DFT results

When the (110) surface plane of Ca4 Sr3 Zn1 in P4/mmm (13.7 Å thin film) is calculated with r2SCAN, the average nearest-neighbor distance ⟨d_NN⟩ is 3.663 Å, the distance between the top and bottom atomic planes of the slab is 11.96 Å and the minimum interatomic distance is 3.081 Å.

When the (010) surface plane of Al1 La1 O6 Ru2 in Pmn2_1 (11.1 Å thin film) is calculated with r2SCAN, the average nearest-neighbor distance ⟨d_NN⟩ is 1.937 Å, the distance between the top and bottom atomic planes of the slab is 9.617 Å and the minimum interatomic distance is 1.780 Å.

When the (110) surface plane of strontium hexafluorogermanate in Fm-3m (5.9 Å thin film) is calculated with HSE06, the average nearest-neighbor distance ⟨d_NN⟩ is 1.860 Å, the distance between the top and bottom atomic planes of the slab is 5.611 Å and the minimum interatomic distance is 1.726 Å.

We ran r2SCAN on the (311) surface plane of fluorite-type PtSn2 (5.8 Å thin film) and found that its average nearest-neighbor distance ⟨d_NN⟩ is 2.696 Å, its distance between the top and bottom atomic planes of the slab is 4.659 Å and its minimum interatomic distance is 2.597 Å.

When the (110) surface plane of Hf1 Pd4 Zn5 in P4/mmm (6.5 Å thin film) is calculated with r2SCAN, the average nearest-neighbor distance ⟨d_NN⟩ is 2.594 Å, the distance between the top and bottom atomic planes of the slab is 4.481 Å and the minimum interatomic distance is 2.509 Å.

We ran r2SCAN on the (100) surface plane of Co1 Ni1 Zr2 in P2_1/m (9.8 Å thin film) and found that its average nearest-neighbor distance ⟨d_NN⟩ is 2.616 Å, its distance between the top and bottom atomic planes of the slab is 7.572 Å and its minimum interatomic distance is 2.589 Å.

When the (100) surface plane of Au6 Mg1 Pd1 in I4/mmm (10.0 Å thin film) is calculated with r2SCAN, the average nearest-neighbor distance ⟨d_NN⟩ is 2.809 Å, the distance between the top and bottom atomic planes of the slab is 8.044 Å and the minimum interatomic distance is 2.750 Å.

We ran r2SCAN on the (001) surface of YPdAl in Pnma (15.3 Å film) and found that its average nearest-neighbor distance ⟨d_NN⟩ is 2.661 Å, its distance between the top and bottom atomic planes of the slab is 14.18 Å and its minimum interatomic distance is 2.557 Å.

When the (110) surface plane of Au1 Sb1 in Fm-3m (4.0 Å thin film) is calculated with r2SCAN, the average nearest-neighbor distance ⟨d_NN⟩ is 2.666 Å, the distance between the top and bottom atomic planes of the slab is 1.783 Å and the minimum interatomic distance is 2.666 Å.

We ran HSE06 on the (11-20) surface plane of O6 Pd2 Zr1 in P-31m (7.6 Å thin film) and found that its average nearest-neighbor distance ⟨d_NN⟩ is 1.946 Å, its distance between the top and bottom atomic planes of the slab is 6.670 Å and its minimum interatomic distance is 1.901 Å.

When the (0001) surface plane of Mo1 V4 in R-3m (4.3 Å thin film) is calculated with r2SCAN, the average nearest-neighbor distance ⟨d_NN⟩ is 2.261 Å, the distance between the top and bottom atomic planes of the slab is 2.991 Å and the minimum interatomic distance is 2.188 Å.

We ran PBEsol on a (001) thin film of Cr1 W1 (approx. thickness 12 Å, Mo instead of the outermost W) and found that its average nearest-neighbor distance ⟨d_NN⟩ is 2.527 Å, its vertical height h between the lowest and highest atoms is 10.06 Å and its separation between a replacement atom and the closest atom in the rest of the thin film is 2.494 Å.

We ran r2SCAN on the (11-20) surface of Mg4IrPdIn2 in P-6m2 (9.2 Å film) and found that its average nearest-neighbor distance ⟨d_NN⟩ is 2.695 Å, its distance between the top and bottom atomic planes of the slab is 7.973 Å and its minimum interatomic distance is 2.585 Å.

When a 2D sheet of Ca1 I6 Th1 in C2/m (1L nanosheet) is calculated with r2SCAN+D3(BJ), the average nearest-neighbor distance ⟨d_NN⟩ is 3.076 Å, the vertical height h between the lowest and highest atoms is 4.328 Å, the unit-cell parameter a is 8.907 Å and the lattice constant b is 12.36 Å.

We ran r2SCAN on the (101) surface plane of Ga3 Ta5 in I4/mcm (11.3 Å thin film) and found that its average nearest-neighbor distance ⟨d_NN⟩ is 2.650 Å, its distance between the top and bottom atomic planes of the slab is 9.781 Å and its minimum interatomic distance is 2.559 Å.

We ran PBEsol on the (100) surface plane of Cu1 La2 Pd2 in Immm (6.8 Å thin film) and found that its average nearest-neighbor distance ⟨d_NN⟩ is 2.688 Å, its distance between the top and bottom atomic planes of the slab is 4.732 Å and its minimum interatomic distance is 2.544 Å.

When the (11-20) surface plane of Ag1 Al3 Ni2 in P3m1 (8.3 Å thin film) is calculated with r2SCAN, the average nearest-neighbor distance ⟨d_NN⟩ is 2.420 Å, the distance between the top and bottom atomic planes of the slab is 7.122 Å and the minimum interatomic distance is 2.277 Å.

When the (110) surface of PaO2 in Fm-3m (3.8 Å film) is calculated with r2SCAN, the average nearest-neighbor distance ⟨d_NN⟩ is 2.132 Å, the distance between the top and bottom atomic planes of the slab is 1.911 Å and the minimum interatomic distance is 2.132 Å.

We ran PBEsol on a (101) film of Ti2Pd (about 12 Å thick, with Bi for the outermost Ti) and found that its average nearest-neighbor distance ⟨d_NN⟩ is 2.705 Å, its vertical height h between the lowest and highest atoms is 11.36 Å and its separation between a replacement atom and the closest atom in the rest of the thin film is 2.940 Å.

When the (11-20) surface of AuInBi in P63mc (6.7 Å film) is calculated with PBEsol, the average nearest-neighbor distance ⟨d_NN⟩ is 2.804 Å, the distance between the top and bottom atomic planes of the slab is 5.201 Å and the minimum interatomic distance is 2.757 Å.

We ran HSE06 on the (11-20) surface plane of Cd2 S1 Se2 Zn1 in P3m1 (4.1 Å thin film) and found that its average nearest-neighbor distance ⟨d_NN⟩ is 2.424 Å, its distance between the top and bottom atomic planes of the slab is 2.747 Å and its minimum interatomic distance is 2.276 Å.

When the (010) surface plane of Ca1 Mg1 Pd1 in Pnma (8.6 Å thin film) is calculated with r2SCAN, the average nearest-neighbor distance ⟨d_NN⟩ is 2.774 Å, the distance between the top and bottom atomic planes of the slab is 6.530 Å and the minimum interatomic distance is 2.629 Å.

We ran HSE06+D3 on a sheet of Hf4ZrS8Te2 in C2/m (2 layers) and found that its average nearest-neighbor distance ⟨d_NN⟩ is 2.566 Å, its vertical height h between the lowest and highest atoms is 10.47 Å and its avg. interlayer spacing is 6.562 Å.

When the (11-20) surface of BaMnP2Se8 in P-3 (9.1 Å film) is calculated with r2SCAN, the average nearest-neighbor distance ⟨d_NN⟩ is 2.328 Å, the distance between the top and bottom atomic planes of the slab is 10.36 Å and the minimum interatomic distance is 2.134 Å.

We ran PBEsol on the (001) surface plane of Fe3 Pt4 Ti2 in C2/m (23.0 Å thin film) and found that its average nearest-neighbor distance ⟨d_NN⟩ is 2.628 Å, its distance between the top and bottom atomic planes of the slab is 21.84 Å and its minimum interatomic distance is 2.539 Å.

When the (010) surface of Cd2SeTe in Pmc21 (7.7 Å film) is calculated with HSE06, the average nearest-neighbor distance ⟨d_NN⟩ is 2.690 Å, the distance between the top and bottom atomic planes of the slab is 5.725 Å and the minimum interatomic distance is 2.654 Å.

When a sheet of Nb3VTe8 in R-3m (3 layers) is calculated with rVV10 (remark: not the ground state), the average nearest-neighbor distance ⟨d_NN⟩ is 2.802 Å, the vertical height h between the lowest and highest atoms is 17.81 Å and the avg. interlayer spacing is 7.042 Å.

We ran r2SCAN on the (001) surface plane of Bi1 Ir1 P1 in P2_1/c (11.7 Å thin film) and found that its average nearest-neighbor distance ⟨d_NN⟩ is 2.419 Å, its distance between the top and bottom atomic planes of the slab is 10.48 Å and its minimum interatomic distance is 2.226 Å.

We ran r2SCAN on the (10-10) surface plane of Ga3 Ni1 Rh2 Zr3 in P-62m (18.5 Å thin film) and found that its average nearest-neighbor distance ⟨d_NN⟩ is 2.605 Å, its distance between the top and bottom atomic planes of the slab is 16.81 Å and its minimum interatomic distance is 2.478 Å.

We ran r2SCAN on the (100) surface plane of Nb1 Pd8 in I4/mmm (4.1 Å thin film) and found that its average nearest-neighbor distance ⟨d_NN⟩ is 2.660 Å, its distance between the top and bottom atomic planes of the slab is 2.652 Å and its minimum interatomic distance is 2.591 Å.

We ran r2SCAN on the (110) surface of La3Cu in P4/mmm (10.3 Å film) and found that its average nearest-neighbor distance ⟨d_NN⟩ is 3.048 Å, its distance between the top and bottom atomic planes of the slab is 7.912 Å and its minimum interatomic distance is 2.927 Å.

We ran PBEsol on the (11-20) surface plane of Rb1 Sb1 Te2 in R3m (8.9 Å thin film) and found that its average nearest-neighbor distance ⟨d_NN⟩ is 2.998 Å, its distance between the top and bottom atomic planes of the slab is 7.304 Å and its minimum interatomic distance is 2.794 Å.